Na2SrHgSb2 [P3m1] | r²SCAN+rVV10 | density 5.51 g/cm³ | energy above competing phases 64 meV/atom | cohesive energy 2.40 eV/atom | states at Fermi level 0.04 per eV per atom
LiTaMoO₆ [R3] | DFT (r2SCAN) | density 6.06 g/cm³ | energy above competing phases 41 meV/atom | cohesive energy 6.11 eV/atom
Hg₅O₃ [C2] | rev-vdW-DF2 | density 11.49 g/cm³ | energy above competing phases 20 meV/atom
Cd2SiTe4 [I-4] | r²SCAN+rVV10 | density 5.61 g/cm³ | energy above competing phases 0 meV/atom | cohesive energy 2.83 eV/atom